amorphous oxide with a metal composition of In:Ga:Zn = 5:1:6, O atom (bonded to 3 In; 2.86 Å from the defect) at interstitial H (charge -1; as H on metal; nearest metals Zn at 1.6 Å, In at 2.0 Å, In at 3.3 Å, In at 3.3 Å and Zn at 3.4 Å); LAK on r²SCAN geometries (remark: such values missed their lab check; a learned potential made the glass; usually not the lowest form at this charge); NQCC C_Q for ¹⁷O 4.87 MHz
amorphous SiO2 with 4.1 OH per nm², band of the Si-C stretch of CH2 bonded to C and Si (mixed with the skeletal bend at Si bonded to C, two Cl and O; one mode per cell) at the reacting site before the step O-H* + O-Si(nPr)Cl2* → (O)2Si(nPr)Cl* + HCl (earlier: Si(nPr)Cl3 binds at O-H and loses Cl as HCl), 1.5 nm² cell; rev-vdW-DF2 (remark: such values missed their lab check in r2SCAN+rVV10; one small patch, and a learned potential made the glass); harmonic frequency 754 cm⁻¹
reaction Ir(MeCp)(chd)* → Ir(MeCp)* + chd* on Ir(211) precovered with 7.7 O per nm², 1.82 nm² cell, chd: 1,3-cyclohexadiene; harmonic transition-state theory on rev-vdW-DF2 (remark: this method missed its lab check on clean surfaces' barriers; the barrier may be far too high, as the path may not begin at the reactant's lowest pose; any barrier to entering the layer is left out; DFT didn't follow the whole path; may be too fast, as any rise to the separated fragments isn't counted); log10(sr) at 300 °C, with sr the reactive sticking coefficient without blocking by the layer 0.0
a 4-atom Re cluster on monolayer MoSe2, lowest flat-lying form; r²SCAN+rVV10; d_min(Re-Re) in the cluster 2.28 Å; closest contact with a surface Se atom 2.44 Å; Bader net charge on the supported cluster (positive = electron-deficient) 0.73 e; net spin magnetisation of the cluster by Hirshfeld partitioning 0.1 Bohr magnetons; adhesion energy relative to the free cluster frozen in its supported geometry (positive = bound) 3.37 eV
CH3CH2I(a) → CH3CHI(a) + H(a) on the Mo(110) surface with a preadsorbed oxygen density of 10.7 atoms/nm², supercell area of 1.12 nm²; harmonic transition-state theory on optB88-vdW//rev-vdW-DF2 (remark: the same calculation in rev-vdW-DF2 missed its lab check on clean surfaces' barriers; the layer has a lower arrangement that the search missed; the layer rearranges into a higher form than its reference, and a lower one may exist; any barrier to entering the layer is left out; further bonds break past the saddle); log10(sr) at 300 °C, with sr the reactive sticking coefficient without blocking by the layer -3.5
a-InGaO (In:Ga = 1:2), O atom (bonded to 2 In and 1 Ga; 1.64 Å from the defect) at an O vacancy holding two H (charge +2; as one H on metal and a hydroxyl; the missing O was bonded to 1 In and 2 Ga; nearest metals Ga at 1.9 Å, In at 2.2 Å, Ga at 2.5 Å, Ga at 2.8 Å and Ga at 3.6 Å); r²SCAN (remark: such values missed their lab check; a learned potential made the glass); NQCC C_Q for ¹⁷O -3.32 MHz; electric field gradient asymmetry parameter 0.77
gaseous BF(CH3)2; ωB97X-D3(BJ); electric dipole moment 1.46 D
aqueous cleavage of the Ge-Ge bond of GeH3-GeH3 (a cluster model of germanium) by acid hydrolysis with H3O⁺, with 3 extra water molecules treated explicitly, 1 mol L⁻¹ etchant, direct pathway involving no adduct; LC-ωPBE-D3(BJ)/SMD//B3LYP-D4 (remark: this method missed its lab check); relative Gibbs energy of the pre-reactive complex (25 °C, separated reactants as zero) 32.6 kJ/mol; Gibbs free energy of the transition state (Ge–O formation, Ge–Ge cleavage and 2 H transfers) relative to the separated reactants at 25 °C 201.4 kJ/mol; Gibbs energy ΔG of the post-reactive complex relative to the reactants at infinite separation (25 °C) 44.2 kJ/mol
OH-terminated amorphous InGaZnO4 (6.9 OH nm⁻²), band of the Zr-Cl stretch of Cl bonded to Zr (one mode per cell) at the reacting site before the step O-ZrCl3* + H2O → O-ZrCl2(OH)* + HCl (earlier: ZrCl4 binds at O-H and loses Cl as HCl), 1.2 nm² surface cell; GGA-PBEsol (remark: not checked against measurements; one small patch, and a learned potential made the glass; other bonds also changed, which the equation doesn't show; rough, from few k-points); per-cell infrared absorption intensity summed over x and y in the surface plane 29 km/mol
Ru(0001) with a (2×2) O adlayer at quarter-monolayer coverage in hcp hollows, band of the symmetric W-F stretch of F bonded to Ru and W (one mode per cell) at the reacting site after the step WF6 → WF5* + F*, 1.0 nm² surface cell; GGA-PBEsol (remark: the product may have lower forms); average length of the bonds undergoing the stretching vibration 1.964 Å
amorphous oxide with a metal composition of In:Ga:Zn = 1:2:1, Ga atom (neighbours O at 1.81, 1.86, 1.88 and 1.98 Å; nearest metal Ga at 2.78 Å; 2.11 Å from the defect) at an O vacancy (charge +2; the missing O was bonded to 1 In and 2 Ga; nearest metals Ga at 2.1 Å, Ga at 2.3 Å, In at 3.2 Å, In at 3.4 Å and Ga at 3.5 Å); HSE06 ΔSCF on r²SCAN geometries (remark: not checked against measurements; a learned potential made the glass; the structure isn't a minimum in HSE06; includes a lasting rearrangement of the glass; without the cell's charged background, about 0.2 eV higher per unit of positive charge); EB(Ga 2p) − ⟨EB(Ga 2p, defect-free film)⟩ 0.56 eV
Al2SiO5 film on the GaN(0001) substrate, added Ge atom (bonded to 3 N at 2.02 to 2.06 Å; 0.6 Å into the GaN from the interface at the Ga face (0001) of GaN) at a Ga dangling bond (backed by three N) with Ge in place of the Ga (charge 0; 0.6 Å into the GaN from the interface at the Ga face (0001) of GaN) in a stack; HSE06 ΔSCF (remark: atoms' shifts narrowly missed their lab check; one small model of the interface); Ge 2p binding energy relative to gas-phase GeH4 (solid referenced to the GaN valence band maximum, gas to the vacuum level) -8.98 eV
HfO2 in the tetragonal P42/nmc structure with Nd replacing 6.25% of the cations, charge-balanced by vacancies on 1.56% of the O sites, epitaxially strained to the (001) plane of the polar phase at -2% biaxial strain, in its own lowest-energy orientation, single Hf30Nd2O63 SQS; HSE06 on r²SCAN+rVV10 geometries (remark: not checked against measurements; the tetragonal cell is distorted, and is tetragonal only on average; 4f levels left out); highest occupied energy level vs. that of the ferroelectric Pca2_1 film, aligned on the anions -0.04 eV; conduction-band-minimum shift from the polar Pca21 film's value, anion-aligned 0.93 eV
N vacancy near the interface of pseudomorphic Al0.25Ga0.75N on GaN(0001), 6.2 Å into the GaN from interface 2, the N face, (000-1), of GaN against Al0.25Ga0.75N, total charge +1, reaction: the N vacancy + H2 → 2 H on its cations; HISS + transition-state theory with a kT/h prefactor (remark: one path at one site in one model; not checked against measurements); base-10 logarithm of the reverse rate constant (s⁻¹) including zero-point energy at 125 °C -14.0; base-10 logarithm of the reverse rate constant (s⁻¹) including zero-point energy at 400 °C -2.8
amorphous Ga-Zn oxide (Ga:Zn = 2:1), Ga atom (neighbours O at 1.94, 1.95, 1.99 and 2.06 Å; H at 1.61 Å; nearest metal Ga at 2.77 Å; 1.61 Å from the defect) at interstitial H (charge -1; as H on metal; nearest metals Ga at 1.6 Å, Zn at 2.1 Å, Ga at 2.3 Å, Ga at 2.9 Å and Ga at 3.1 Å); r²SCAN ΔSCF (remark: not checked against measurements; a learned potential made the glass; usually not the lowest form at this charge; includes a lasting rearrangement of the glass; without the cell's charged background, about 0.2 eV higher per unit of positive charge); EB(Ga 2p) − ⟨EB(Ga 2p, defect-free film)⟩ -0.57 eV
argutite (germania), B in an interstitial position, in the q = +3 charge state; HSE; B self-force constant along the softest principal axis 25.7 eV/Å²; middle eigenvalue of the on-site force-constant matrix of B 34.5 eV/Å²; on-site force constant of B along the stiffest direction 34.5 eV/Å²